{"formula": "cubic SbTe3", "sg": "Im-3m", "xc": "r²SCAN+rVV10", "volume [Å³/atom]": 31.4}
{"formula": "orthorhombic ScSbS3", "sg": "Pnma", "case": "carriers: electrons", "xc": "DFT-HSE06", "electron mass in HSE06, in the lightest direction [mₑ]": 0.21, "electron mass in HSE06, in the heaviest direction [mₑ]": 2.68, "assured density-of-states mass of the electrons in HSE06 [mₑ]": 0.78, "complexity factor of the electrons in HSE06": 2.1, "assured complexity factor of the electrons in HSE06": 2.1, "least vertical distance from the electrons' band to the next, near its edge, in HSE06 [eV]": 0.10}
{"formula": "orthorhombic ZnSn2O5", "sg": "Cmcm", "case": "wavelength: 355, thickness: 2000, diameter: 80, bias: 5, gap: HSE06, bands: semilocal, electron mobility: 20, permittivity: 40, shift: -0.38", "xc": "a photodiode's simulation (drift-diffusion from r²SCAN and HSE06, with an input set by hand)", "remark": "with an input set by hand", "photodiode bandwidth [GHz]": 1.10, "quantum efficiency at 355 nm [%]": 87, "bandwidth-efficiency product [GHz]": 0.96, "saturation current density [A/cm²]": 520.4}
{"formula": "rhombohedral RbCu3Se2", "sg": "R-3m", "xc": "r²SCAN+rVV10", "density [g/cm³]": 5.40, "energy above competing phases [meV/atom]": 149, "cohesive energy [eV/atom]": 3.50}
{"formula": "MgTa2O6", "sg": "P42/mnm", "case": "(110) surface", "xc": "r²SCAN+rVV10", "ionization potential [eV]": 7.96}
{"formula": "Pd2TiO6", "sg": "Pnnm", "xc": "DFT-r2SCAN", "density [g/cm³]": 6.24, "cohesive energy [eV/atom]": 4.71}
{"formula": "tetragonal BaLaNbVO6", "sg": "P-421m", "xc": "DFT-r2SCAN", "ratio of the second-greatest to the greatest of the three principal plasma energies": 1, "share of sunlight that a flat surface absorbs [%]": 71, "transmittance of daylight through a film 200 nm thick [%]": 10, "plasmonic quality −ε1/ε2 at 555 nm": 0.00, "reflectance at 555 nm [%]": 9, "contrast of the reflectance between polarisations at 555 nm [points]": 1}
{"formula": "trigonal Ba2Ge3O8", "sg": "P-3", "xc": "DFT-r2SCAN", "magnetic moment [μB/atom]": 0.00}
{"formula": "triclinic Fe23O25", "sg": "P-1", "xc": "r²SCAN+U", "formation energy [eV/atom]": -1.46}
{"formula": "trigonal CsK2Na3Mo6O12", "sg": "P-3m1", "case": "temperature: 300", "xc": "r²SCAN+U", "share of the heat-carrying phonons' scattering that is by four-phonon collisions at 300 K by the Boltzmann equation in r2SCAN+U [%]": 11.2, "free path beyond which half of the heat is carried at 300 K by the Boltzmann equation in r2SCAN+U [nm]": 20.6}
{"formula": "monoclinic MgNiMnF6", "sg": "P21/c", "case": "(011) slab", "xc": "r²SCAN+U", "surface energy [J/m2]": 0.76}
{"formula": "rhombohedral YAuO2", "sg": "R-3m", "case": "(01-12) slab", "xc": "DFT-r2SCAN", "surface energy [J/m2]": 0.75}
{"formula": "rhombohedral BaPr3Cu4", "sg": "R-3m", "case": "element: Ba", "xc": "a learned potential, harmonic, on a structure that the potential relaxed and DFT didn't", "lowest optical phonon at Γ (negative if imaginary) by a learned potential [cm⁻¹]": 31, "highest phonon at Γ without the LO shift by a learned potential [cm⁻¹]": 209, "lowest phonon among the waves that double the cell (negative if imaginary) by a learned potential [cm⁻¹]": 13, "most imaginary phonon (negative, or 0 if there is none) by a learned potential [cm⁻¹]": 0, "top of the phonon spectrum by a learned potential [cm⁻¹]": 223, "mean phonon frequency by a learned potential [cm⁻¹]": 108}
{"formula": "tetragonal calcium pyroarsenate (Ca2As2O7)", "sg": "P41212", "case": "temperature: 300", "xc": "Boltzmann equation in PET-MAD, on a structure that the potential relaxed and DFT didn't", "share of the lattice thermal conductivity that is tunnelling between modes at 300 K by the Boltzmann equation in a learned potential [%]": 21.09, "share of the heat-carrying phonons' scattering that is by four-phonon collisions at 300 K by the Boltzmann equation in a learned potential [%]": 10.9, "free path beyond which half of the heat is carried at 300 K by the Boltzmann equation in a learned potential [nm]": 23.6, "lattice thermal conductivity along a at 300 K by the Boltzmann equation in a learned potential [W/(m K)]": 2.67, "lattice thermal conductivity along b at 300 K by the Boltzmann equation in a learned potential [W/(m K)]": 2.67, "lattice thermal conductivity along c at 300 K by the Boltzmann equation in a learned potential [W/(m K)]": 2.51}
{"formula": "rock-salt GaN", "sg": "Fm-3m", "xc": "DFT-HSE06", "calculated least direct gap [eV]": 4.22, "calculated band gap with spin-orbit coupling [eV]": 1.94, "density [g/cm³]": 7.46, "energy above competing phases [meV/atom]": 476, "experiment": "GaN (2H, P63mc): band gap = 3.4 eV; GaN (P63mc): band gap = 3.4 eV (bulk); GaN (hexagonal, P63mc): density = 6.07 g/cm³"}
{"formula": "monoclinic Mg3TiVN5", "sg": "P21", "case": "(101) slab", "xc": "DFT-r2SCAN", "surface energy [J/m2]": 1.62}